HISS predicts that Sr at the Hf position in baddeleyite-type HfO2 (overall spin moment 2 μB when the defect charge is +2, 1 μB when it is +1, metastable arrangement when it is +1) (remark: such values missed their lab check) has a spectral width of the emission at T = 0 K (e⁻ capture, initial q = +2) of 0.59 eV. HSE gives an O vacancy near the interface of amorphous Al2O3 on amorphous In3GaZn2O8 (0.4 Å into the amorphous Al2O3 from interface 1) (remark: one site in one model; one charge is only metastable; this method missed its lab check) an Et − Ev (+1/0), a-In3GaZn2O8 of 2.82 eV. HSE06-D3(BJ)//r²SCAN+rVV10 with a CCSD(T) cluster correction predicts that the etch step (*O)SiF3 + MeOH(g) → *OH + SiF3(OCH3)(g) (MeOH breaking the last Si-O back bond; once the site has reacted with 1 HF) on hydroxylated α-quartz SiO2(0001) (9.7 geminal silanols/nm²) (1.44 nm² slab model) (remark: r2SCAN+rVV10 missed its lab check on barriers) has an activation energy Ea with respect to the adsorbed reactant state of 1.35 eV, an ETS (relative to separated reactants) of 0.79 eV, a reverse barrier from the adsorbed products of 0.81 eV and an overall barrier height (greatest energy of any state above any preceding one, desorption steps included) of 1.35 eV. PBE0-D3(BJ)//ωB97X-D3(BJ) gives cleavage of the BCl–F bond in gas-phase BFCl (remark: not checked against measurements) a BDE(0 K) of 5.58 eV. PBEsol (partly with r²SCAN force constants) + T-matrix and Boltzmann transport gives Y at the C position in 4H-SiC (polytype 4H, C k-site, q = +2, 1 unpaired e⁻, Y relaxed off-site, carrier scattering excluded, N_def = 1E20/cm³, directional avg.) (remark: the same calculation in r2SCAN missed its lab check on dopants that give free carriers; the defect's scattering is probably a little low; leaves out scattering by the defect's spin or reorientation; from a small supercell, whose images affect the defect strongly) a κ_lat at 300 K with the defect modeled as a pure force-constant perturbation of 144 W/mK. r²SCAN+rVV10 gives polar orthorhombic (Pca21) HfO2 with Mn on 6.25% of the cation sites and compensating vacancies on 3.12% of the O sites (stress-free, one quasi-random Hf30Mn2O62 cell, uniform polarization reversal with the polar and spacer layers swapping roles) (remark: this method missed its lab check; real films switch at far lower fields) an intrinsic coercive field from the maximum slope of the switching path, forward of 14.8 MV/cm and a backward intrinsic coercive field (maximum-slope estimate from the switching path) of 9.7 MV/cm. r²SCAN+rVV10 predicts that the perovskite phase of SrHfO3 ((111) film at 0% biaxial strain, space group Pnma, pseudocubic axes a ≤ b ≤ c) (remark: this method missed its lab check; r2SCAN+rVV10 missed a lab check of how strain shifts anatase's soft mode) has a soft-mode frequency (E ∥ a) of 131 cm^-1, an ω_soft (E ∥ b) of 135 cm^-1, a c-axis soft-mode frequency of 135 cm^-1, a soft-mode fraction of the ionic dielectric tensor component ε_ion,aa of 0.24, a fractional soft-mode contribution to ε_ion along b of 0.12 and a fraction of the c-axis ionic permittivity due to the soft mode of 0.12. r²SCAN+rVV10 gives an unsupported 5-cation-layer Hf0.5Zr0.5O2 (101) slab cleaved from the tetragonal P42/nmc phase (cations ordered in alternating Hf and Zr planes, 1 HCl added to each face of the 45 Å² surface cell, Miller indices for a 3.6 × 3.6 × 5.2 Å cell) (remark: not checked against measurements) an interlayer spacing between cation layers 1 and 2 (numbered from the surface, averaged over both faces) of 2.939 Å and an interlayer spacing between cation layers 2 and 3 (numbered from the surface, averaged over both faces) of 2.945 Å. PBE0-D3(BJ)/SMD//B3LYP-D4 with no outer waters gives [Ru(H2O)6]²⁺ + C3H2O4²⁻ = [Ru(C3H2O4)(H2O)4] + 2 H2O (aqueous) (ligand, in any protonation state: malonate) (remark: the same calculation in ωB97M-V/SMD missed its lab check; the method's mean absolute error on like measurements is 8.8 log units) a log₁₀ K_bind (25 °C) of 16.4. r²SCAN+rVV10 gives polar orthorhombic (Pca21) Hf0.5Zr0.5O2 with La on 3.12% of the cation sites and Ta on 3.12% of the cation sites (stress-free, one quasi-random Hf15Zr15LaTaO64 cell, uniform polarization reversal with oxygen crossing the cation planes, through Pbcm) (remark: this method missed its lab check; real films switch at far lower fields) an intrinsic coercive field from the maximum slope of the switching path, forward of 15.6 MV/cm and a backward intrinsic coercive field (maximum-slope estimate from the switching path) of 16.2 MV/cm. PBE0-D3(BJ)//ωB97X-D3(BJ) predicts that the gas-phase dissociative electron attachment e⁻ + n-C5H12 → CH3CH2CH2CH2CH2 + H⁻ (parent molecule: pentane) (remark: not checked against measurements) has a thermochemical threshold at 0 K of 3.57 eV. r²SCAN+rVV10 predicts that layered hexagonal GaN co-doped with 33.3 cat% Ca and 16.7 cat% Ta, held flat (0 GPa, Ga24Ca16Ta8N48 quasirandom supercell, single configuration) has an effective CN of Ga of 4.0, a mean bond length of gallium atoms of 2.007 Å, an effective CN of Ta of 4.5, a mean bond length of tantalum atoms of 2.022 Å, an effective CN of Ca of 4.8 and a mean bond length of calcium atoms of 2.326 Å.